According to r2SCAN, hollandite KCr4O8 has a bulk modulus B0 of 161 GPa.
According to r²SCAN+rVV10, CuWF8 (space group P21) has a formation enthalpy of -2.55 eV/atom.